Calculated properties

The reaction [C5H7N2]* + Ru(tmm)(CO)3 → [C5H7N2]Ru(tmm)(CO)2* + CO (Ru(tmm)(CO)3 = tricarbonyl(trimethylenemethane)ruthenium) at a full inhibitor layer of 1,3-dimethylimidazol-2-ylidene (bound by IMe → C5H7N2* + ½ H2; 3.8 per nm²), less one molecule per cell, on bare Ru(0001) surface (1.57 nm² supercell) was studied in r²SCAN+rVV10, where its reacting Ru-N distance at the transition state equals 2.84 Å and its reacting Ru-C distance at the transition state equals 2.33 Å.